First-principles data

crystal & system & theory & remark & mean bond distance of the stretching bonds [angstrom] \\
\hline
low-cristobalite SiO2(101) (single-silanol coverage: 4.9 nm⁻²) & band of the antisymmetric Hf-N stretch of N bonded to two C and Hf (mixed with the rock of CH3 bonded to N; symmetric N-C stretch of CH3 bonded to N; one mode per cell) at the reacting site after the step Mg-O-H* + Hf(NMe2)4 → Mg-O-Hf(NMe2)3* + HNMe2 (earlier: MgCp2 binds at O-H and loses Cp as CpH, then H2O replaces the grafted group's Cp with OH, releasing CpH), 1.6 nm² cell & GGA-PBEsol & the product may have lower forms & 2.026 \\